Computed values

According to GGA-PBEsol, Ag [R-3m] has a ρ × λ parallel to the c axis of 8.764 10⁻¹⁶ Ω m².